- Cr$_{7}$Sn (space group I4/mmm, No. 139): r2SCAN (remark: doubtful) elastic stiffness constant C$_{13}$ 64.55 GPa, elastic stiffness constant C$_{33}$ 118.9 GPa, elastic stiffness constant C$_{44}$ 100.8 GPa, highest spin moment of any atom 3.457 μ_B, Hill-averaged Poisson ratio 0.176, v$_{L}$ (polycrystal) 5.373 km s⁻¹
- Ca$_{2}$O$_{8}$Si$_{3}$ (space group C2/m, No. 12): r2SCAN electron effective mass m* 0.50 mₑ
- N$_{2}$Zn$_{3}$ (space group C2/m, No. 12): r2SCAN ρ$_{calc}$ 6.756 g/cm³, ⟨d$_{NN}$⟩ 2.036 Å, unit-cell parameter a 13.47 Å, unit-cell edge length b 3.183 Å, cell length c 7.910 Å, β angle of the conventional unit cell 102.9 °; vs measured: N2Zn3 (cubic, Ia-3): density 6.22 g/cm³ (298 K)
- Ca$_{2}$CoPdZn (space group Imm2, No. 44): PBEsol ρ$_{calc}$ 5.329 g/cm³, ⟨d$_{NN}$⟩ 2.647 Å, unit-cell parameter a 4.136 Å, unit-cell edge length b 8.648 Å, cell length c 5.417 Å, mean distance d$_{avg}$ of the 10 nearest atoms from the Co site 2.818 Å
- NiPd$_{2}$Si$_{4}$Zr (space group Pm, No. 6), under biaxial strain of +2.25% in the (100) plane: MS-B86bl DOS near E$_{F}$ (about ±0.2 eV) 0.388 states/eV per atom
- AsGa$_{5}$N$_{2}$P$_{2}$ (space group Imm2, No. 44), -2% uniaxial strain parallel to [010]: HSE06 calculated bandgap energy 1.11 eV
- Cu$_{4}$MnS$_{5}$ (space group I-4, No. 82): BEEF-vdW (remark: doubtful: it includes the strain energy of another functional's geometry) formation energy -0.34 eV per atom
- AlPd$_{2}$SrZn (space group I-4m2, No. 119): HSE06 lowest zone-center optical phonon frequency (negative if imaginary) 86.95 cm⁻¹